Within r²SCAN, Se1 Zn1 is found to have a r2SCAN high-frequency relative permittivity of 6.42. In experiments on it, the electronic permittivity is 6.2 (zincblende, 300 K).
Within r2SCAN+U ΔSCF, scaled to measurement, orthorhombic Al4 La2 O9 (Pbam) (remark: in a strongly distorted host) is found to have an est. first 4f-to-5d transition energy of Ce(III) in absorption of 3.16 eV.
Within r²SCAN, hexagonal Ga3 Mg10 Zn3 (P6̄2m) is found to have a mean atomic volume of 20 Å³ per atom.
Within r²SCAN, orthorhombic Au1 Ga2 Tb1 (Cmcm) is found to have a ρ_calc of 10.79 g/cm^3, an energy above the convex hull of competing phases of 0 meV atom⁻¹ and a DOS(EF) of 0.36 per eV per atom.
The (310) face of lanarkite-type Pb₂MoO₅ was studied in r2SCAN+rVV10, where its surface formation energy equals 0.5 J m⁻².
The (111) face of monoclinic P2 Pd1 (C2/c) was studied in r²SCAN, where its surface formation energy equals 1.3 J m⁻².
Within the study of a defect (r2SCAN+rVV10, against HSE06's band edges, with one trapped carrier's self-interaction removed), the Pb_Bi defect in orthorhombic Ba3 Bi3 Sc1 (Cmce) is found to have a defect formation energy (DFE) with EF at the center of the band gap, under defect-favoring growth conditions of 0.69 eV and a mid-gap defect formation energy minimised over sites and allowed chemical potentials of 0.69 eV.
orthorhombic Be1 Hg2 Te3 (Cmc2₁) was studied in HSE, where its calculated direct gap Eg^dir equals 1.21 eV and its calculated Eg (with SOC) equals 0.92 eV.
The (101̄2) face of hexagonal N2 Sn1 Zr3 (P6₃/mmc) was studied in r²SCAN, where its surface formation energy equals 1.6 J m⁻².
The (112̄0) face of rhombohedral Ga1 In1 O4 Zn1 (R3m) was studied in r²SCAN, where its E_vac − E_VBM equals 6.3 eV.
Within r²SCAN, the (100) face of cubic SrVO₃ is found to have a ΔE_ads of undissociated H₂ at the r²SCAN level of -0.11 eV.
Within r²SCAN, orthorhombic P1 Ru1 Tm1 (Pnma) is found to have a formation energy per atom of -1.2 eV/atom.
The (010) face of orthorhombic Pd4 Si1 (Cmmm) was studied in r²SCAN, where its surface formation energy equals 1.4 J m⁻².
monoclinic Ag2 Ga2 Se3 Te1 (C2) was studied in HSE, where its calculated bandgap equals 1.4 eV.
Within HSE, TbCu3Te3 (R-3) (remark: 4f levels left out) is found to have a calculated bandgap of 1.2 eV.
Within HSE, triclinic Ca1 Ga8 O48 Se16 Sr3 (P1) is found to have a calculated Eg (with SOC) of 5.80 eV, a ρ_calc of 4.58 g/cm^3 and an energy above the convex hull of competing phases of 1 meV atom⁻¹.
ZrNb3Al2C2 (Cm) was studied in r²SCAN, where its K0 equals 171 GPa.
Within r2SCAN+rVV10, monoclinic Bi1 O4 Sc1 (P2/c) is found to have a modulus of rigidity of 68 GPa and a Young modulus of 179 GPa.
Within r²SCAN, the (116) surface of MnPd7P2 (I4/mmm) is found to have a WF of 4.8 eV.
Within r²SCAN, Hf16Ti16C32O (R3m) (no spin) is found to have a calculated bandgap of 0.0 eV.
Within r2SCAN+rVV10, the (100) face of defect chalcopyrite CdGa₂Se₄ is found to have a surface formation energy of 0.6 J m⁻².
Within r²SCAN, orthorhombic Mg1 S4 Zn3 (Pmn2₁) is found to have a mean atomic volume of 20 Å³ per atom.
Within r²SCAN, the (112) face of monoclinic Ga1 La2 O6 Sc1 (P2₁/c) is found to have a surface formation energy of 1.2 J m⁻².
triclinic Ga11 Ni1 Se30 (P1) was studied in r2SCAN+rVV10, where its formation energy per atom equals -0.4 eV/atom.
Within r²SCAN, rhombohedral Cu3 Mg2 Pd1 (R3̄m) is found to have a K0 of 111 GPa.
tetragonal Pd40 Sn8 Ta1 Y7 (I4/mmm) was studied in r²SCAN, where its magnetic moment equals 0.0 Bohr magnetons per atom.
The (0001) face of rhombohedral Bi (R3̄m) was studied in r2SCAN+rVV10, where its surface formation energy equals 0.3 J m⁻². In experiments on Bi (phase not stated), the mean surface energy is 0.501 J/m² (509 to 518 K).
Within the study of doping limits (r2SCAN+rVV10, against HSE06's band edges), tetragonal Cu1 Ge1 In1 Te4 (I4̄) is found to have an n-type Fermi-level limit below EC of 0.44 eV, a lowest Fermi level attainable by p-type doping, referenced to the VBM of 0.23 eV and a min(n-type doping limit below CBM, p-type doping limit above VBM) of 0.23 eV.
Within r²SCAN, tetragonal Ga2 N1 Y4 (I4/mmm) is found to have a ρ_calc of 5.18 g/cm^3, an energy above the convex hull of competing phases of 83 meV atom⁻¹, an E_coh of 4.79 eV/atom and a DOS(EF) of 0.44 per eV per atom.
Within r²SCAN, the (510) surface of monoclinic CoGe (C2/m) (no spin) is found to have a surface formation energy of 1.7 J m⁻².
tetragonal O6 Ra1 Sr1 Ti2 (P4/mmm) was studied in HSE06 with spin-orbit coupling where it matters, over all directions, where its CBM effective mass equals 0.73 m_e.
Within r2SCAN+D4, rhombohedral As4 S3 (R3̄m) is found to have a ρ_calc of 4.32 g/cm^3 and an energy above the convex hull of competing phases of 95 meV atom⁻¹. Measurements on As4 S3 (α-dimorphite, Pnma) find a density of 3.57 g/cm³ (X-ray density, X-ray diffraction).